DFT results

With r²SCAN+D3(BJ), we obtain for Al₂Cl₂SSe in P1̄, No. 2 (remark: doubtful) an average electron effective mass of 0.47 m₀.
With HSE06 hybrid DFT, we obtain for Ba₂CaO₃S₃Zn₃ in R3, No. 146 a calculated energy gap of 3.65 eV.